* calcite-type FeBO₃ (#167), substitutional silicon on the boron site (SiB), 25% Si substitution: r²SCAN (remark: not the ground state) cell length a 4.739 Å, unit cell dimension c 14.53 Å, average of the 3 shortest interatomic distances from the doping site 1.569 Å, atomic volume change ΔΩ/Ω0 4.444 %
* Sc₂VN₃ (#164), substitutional hafnium on the vanadium site (Hf_V), 1/4 substitution: LDA cell length a 3.059 Å, unit cell dimension c 7.519 Å, average of the 6 shortest interatomic distances from the doping site 2.153 Å, atomic volume change ΔΩ/Ω0 3.167 %
* As₂Se₃, two-dimensional (2D) nanosheet: GGA-PBE (remark: doubtful) cell length a 4.506 Å
* PtNiGeSi (#11): GGA-PBE cell length a 5.379 Å, b 3.576 Å, unit cell dimension c 6.090 Å
* Hf4Al3 (Cmmm), Ga substituting for Al, 1 in 12: GGA-PBEsol cell length a 5.306 Å, b 9.184 Å, unit cell dimension c 5.341 Å, average of the 12 shortest interatomic distances from the doping site 2.905 Å, atomic volume change ΔΩ/Ω0 -0.370 %
* beta-Ge3N4 (P63/m): GGA-PBEsol cell length a 8.057 Å, unit cell dimension c 3.085 Å [lab value: a = 8.038, c = 3.074 Å (β)]
* pyrite-type NiS2 (Pa-3), Sn substituting for Ni, 25% Sn: GGA-PBEsol cell length a 5.746 Å, average of the 6 shortest interatomic distances from the doping site 2.690 Å, atomic volume change ΔΩ/Ω0 12.72 %
* MnCo₄Ni₃ (#115), substitutional copper on the nickel site (CuNi) (next to 8 Co, 2 Mn and 2 Ni), 8.33% Cu substitution: GGA-PBE cell length a 3.558 Å, unit cell dimension c 7.045 Å, average of the 12 shortest interatomic distances from the doping site 2.522 Å, atomic volume change ΔΩ/Ω0 0.364 %
* InGa₃Se₄ (#156): PBE+D3(BJ) cell length a 3.836 Å, unit cell dimension c 16.09 Å
* WMoSe4 (P-6m2), Bi substituting for Mo, under +2.4% of biaxial strain in the (0001) plane, 1 in 4: PBE+D3(BJ) cell length a 3.358 Å, unit cell dimension c 12.69 Å, average of the 6 shortest interatomic distances from the doping site 2.762 Å, atomic volume change ΔΩ/Ω0 0.320 %
* Al₄TeSe₂S (#156), substitutional bismuth on the selenium site (BiSe) (site 2 of 2), 1/8 substitution: PBE+D3(BJ) cell length a 3.770 Å, unit cell dimension c 16.66 Å, average of the 3 shortest interatomic distances from the doping site 2.762 Å, atomic volume change ΔΩ/Ω0 1.771 %
* RuPt (Pmn21): r²SCAN cell length a 2.738 Å, b 8.932 Å, unit cell dimension c 4.738 Å, mass density 16.98 g/cm3, mean NN distance 2.651 Å, min. internuclear distance 2.610 Å
* Y₂TeO₆ (#148): GGA-PBEsol cell length a 5.948 Å, unit cell dimension c 14.97 Å, mass density 4.360 g/cm3, mean NN distance 1.973 Å, min. internuclear distance 1.920 Å
* NiAg (#166), substitutional indium on the silver site (InAg), 1/16 substitution: GGA-PBE cell length a 2.752 Å, unit cell dimension c 13.16 Å, average of the 12 shortest interatomic distances from the doping site 2.741 Å, atomic volume change ΔΩ/Ω0 0.517 %
* HfTiSi₄ (#38): GGA-PBEsol cell length a 3.597 Å, b 3.583 Å, unit cell dimension c 13.90 Å
* TiNbCN (R3m), Cl substituting for C, 25% Cl: r²SCAN cell length a 3.149 Å, unit cell dimension c 15.54 Å, average of the 6 shortest interatomic distances from the doping site 2.434 Å, atomic volume change ΔΩ/Ω0 6.690 %
* In3P2As (Imm2): r²SCAN cell length a 4.225 Å, b 12.67 Å, unit cell dimension c 5.970 Å
* PdCoIr₂Si₈ (#65), substitutional platinum on the iridium site (PtIr), 1/4 substitution: LDA cell length a 7.903 Å, b 11.19 Å, unit cell dimension c 3.919 Å, average of the 8 shortest interatomic distances from the doping site 2.473 Å, atomic volume change ΔΩ/Ω0 0.391 %
* Ge₃Si₇ (#160), substitutional aluminum on the germanium site (AlGe) (site 2 of 3), 1/9 substitution: GGA-PBE cell length a 3.931 Å, unit cell dimension c 48.28 Å, average of the 4 shortest interatomic distances from the doping site 2.444 Å, atomic volume change ΔΩ/Ω0 0.449 %
* SnSi₃ (#160), substitutional antimony on the tin site (SbSn), 1/7 substitution: r²SCAN cell length a 4.030 Å, unit cell dimension c 19.96 Å, average of the 4 shortest interatomic distances from the doping site 2.580 Å, atomic volume change ΔΩ/Ω0 -0.389 %
* Hf₃ZrN₄ (#44): GGA-PBE cell length a 3.167 Å, b 10.93 Å, unit cell dimension c 5.487 Å, mass density 11.94 g/cm3, mean NN distance 2.274 Å, min. internuclear distance 2.270 Å
* GeSi₂ (#156): LDA cell length a 3.854 Å, unit cell dimension c 19.13 Å
* AgCuHgI₄ (#16), substitutional antimony on the mercury site (SbHg), 1/4 substitution: GGA-PBE cell length a 6.358 Å, b 6.615 Å, unit cell dimension c 6.419 Å, average of the 4 shortest interatomic distances from the doping site 2.999 Å, atomic volume change ΔΩ/Ω0 3.220 %
* SrTl (P4/mmm), under +2.4% of biaxial strain in the (001) plane: GGA-PBEsol cell length a 4.121 Å, unit cell dimension c 3.893 Å